pristine TiC(100), ordered monolayer of the amine C12H27N (R-NH2 → RNH2*, R = dodecyl), 3.57 molecules per nm², 1 per cell / rev-vdW-DF2 (remark: not checked against measurements) / ΔE_rxn per molecule (vs uncoated surface + gas, negative if favourable) -1.79 eV / monolayer formation energy per unit area from the uncoated surface and the gas (negative if favourable) -6.4 eV/nm² / work function of the bare surface 4.72 eV
the gas-phase ligand exchange GeH2Cl2 + BH3 → GeH3Cl + BH2Cl / ωB97M-V//ωB97X-D3(BJ) (remark: not checked against measurements) / enthalpic barrier at 298 K from infinitely separated reactants along the singlet reaction path 34.6 kJ mol⁻¹
partially F-terminated AlN(0001) (three F to every four top Al atoms), S atom (bonded to 2 H, and to Al of the surface; donating 2 H bonds to F) of intact adsorbed H2S, coverage 1.00 per nm² / r2SCAN+rVV10 (remark: the slab has an unscreened polarization field; a bond of the surface opens) / d_S-H 1.36 Å / interatomic distance of the S-Al bond (adsorbate to substrate) 2.38 Å / minimum d(H···A) for hydrogen bonds donated to F 1.94 Å / height above the topmost non-hydrogen atom of the adsorbate-free surface 0.6 Å
cubic La2O3 (Ia-3, cubic), platinum interstitial, with the pure elements as reservoirs / rev-vdW-DF2 with HSE06 band edges (remark: a lower state may be missing; not checked against measurements) / formation energy for E_F in the middle of the band gap 2.49 eV / favoured charge state with the Fermi energy at the middle of the band gap 0.00 e
monoclinic HfO2, rhodium replacing hafnium, charge -2, spin 1/2, about C1 symmetry / r2SCAN on HSE06 geometries / net unpaired spin on all hafnium atoms combined 0.02 electrons / net unpaired spin on all oxygen atoms combined 0.17 electrons / net unpaired spin on all rhodium atoms combined 0.81 electrons
gas-phase protolysis Mo(CH2CHCH2)Cp(CO)2 + (CH3)3CNH2 → Mo((CH3)3CNH)Cp(CO)2 + CH3CHCH2 / ωB97X-D3(BJ) / reacting Mo-C bond length in reactant 1 2.20 Å / Mayer bond index for the Mo-C bond that reacts in the first reactant 1.98 / net charge on the Mo atom in reactant 1 by Hirshfeld partitioning 0.38 e / bond distance d(H–N) (reactant 2, reacting bond) 1.02 Å / H–N Mayer bond order in the second reactant (reacting bond) 0.99
elementary step Rh(cyclo[CCH2CH2CHCHCH2CH2CH])(ads) → Rh(ads) + cyclo[CCH2CH2CHCHCH2CH2CH](ads) on the Rh(100) surface / rev-vdW-DF2 (remark: this method missed its lab check) / activation energy (E_a) relative to the adsorbed reactant state 1.16 eV
amorphous InGaZnO4 surface model (OH coverage = 6.9 nm⁻²), band of the bend of OH bonded to Ga (mixed with the bend of OH bonded to two Zn; one mode per cell) at the reacting site before the step O-AlCl2* + H2O → O-AlCl(OH)* + HCl (earlier: AlCl3 monomer binds at O-H and loses Cl as HCl), 1.2 nm² cell / r2SCAN+rVV10 (remark: not checked against measurements; one small patch, and a learned potential made the glass) / I_IR per cell (E ⊥ surface) 0.2 km/mol
gas-phase protonolysis Al(CH3CH(CH3)O)(CH3)2 + PH3 → Al(CH3)2(PH2) + CH3CH(CH3)OH / PBE0-D3(BJ)//ωB97X-D3(BJ) (remark: the same calculation in ωB97M-V missed its lab check on activation energies; the saddle lies below the separated products) / enthalpic barrier at 298 K from infinitely separated reactants along the singlet reaction path 49.9 kJ mol⁻¹
adsorbate-free Ir (111) facet, surface Ir atom (bonded to 9 Ir, and to C of the adsorbate; 0.1 Å above the adsorbate-free surface's top heavy atom) beside the adsorbed product of the step NMe2* → MeN=CH2* + H* (earlier: NMe2 is adsorbed alone), coverage 0.98 per nm² / PBEsol ΔSCF on r2SCAN+rVV10 geometries (remark: its lab check passed, but had no case like this; the product may have lower forms) / Ir 4f7/2 binding energy (referenced to the Fermi level, calibrated to one measured line) 60.52 eV / Ir 4f7/2 CLS relative to the substrate component -0.28 eV
reaction Zr(CH3)2Cp2* → Zr(CH3)2(Cp)* + (Cp)* on Si-terminated ZrSi2(021) (axes c < a < b) / RPBE//rev-vdW-DF2 (remark: the path may rise further; only an estimate, as no saddle converged) / activation energy (E_a) relative to the adsorbed reactant state 2.89 eV / E_TS relative to the gas-phase reactant 2.98 eV
In2O3 (Ia-3, cubic), bixbyite-type structure, in shear on (011) along [11-1], other stresses relaxed / RPBE / true shear stress τ at γ = 21% 9.63 GPa / true shear stress τ at γ = 22.8% 9.77 GPa / true shear stress τ at γ = 23.6% 9.77 GPa / true shear stress τ at γ = 24.5% 9.08 GPa
3C-SiC (F-43m), Y on Si's site, charge +1, 2 unpaired electrons, no free-carrier scattering, 1e20 defects/cm³, 300 K, relaxation-time approximation / PBEsol (partly with r2SCAN force constants) + T-matrix and Boltzmann transport (remark: the same calculation in r2SCAN missed its lab check on dopants that give free carriers; the defect's scattering is probably a little low; leaves out scattering by the defect's spin or reorientation; may not be converged in the phonon mesh; from a small supercell, whose images affect the defect strongly) / phonon frequency at 50% thermal conductivity accumulation 5.2 THz / phonon mean free path ℓ at which the normalised accumulated κ is 50% 130 nm
HfC (Fm-3m), interstitial Al / r²SCAN / Al Bader charge 2.27 e / local magnetic moment on Al 0 Bohr magnetons / relaxation volume 18.1 Å³ / minimum Al-C distance 1.97 Å / minimum Al-Hf distance 2.36 Å
Hf–O bond cleavage in HfF3-OHf(OH)3 (a cluster model of HfO2) by F⁻ in aqueous solution, 3 further explicit waters, etchant at 1 mol/L, a path on which the metal first binds the new group / ωB97M-V/SMD//B3LYP-D4 (remark: this method missed its lab check; the metal has fewer neighbors than in many solids, so may react far more easily than its film; the metal may hold too few waters; ωB97M-V's barriers on metals are below measured ones; forms with a further bridge, which can be much lower, were left out) / free energy of activation ΔG_act (25 °C, max. rise from reactants or any prior minimum) 71.9 kJ mol⁻¹ / log10 k (Eyring, per bond, k in s⁻¹, 25 °C, 1 M etchant) 0.2
a-InGaZnO (In:Ga:Zn = 1:3:6), Zn atom (bonded to 4 O; 2.86 Å from the defect) at an O vacancy (charge +2; the missing O was bonded to 1 Ga and 2 Zn; nearest metals Zn at 2.3 Å, Zn at 2.4 Å, Zn at 2.9 Å, Ga at 3.0 Å and Ga at 3.1 Å) / HSE06 on r2SCAN geometries (remark: such values missed their lab check; a learned potential made the glass; includes a lasting rearrangement of the glass) / ⁶⁷Zn quadrupole coupling constant (C_Q) 30.6 MHz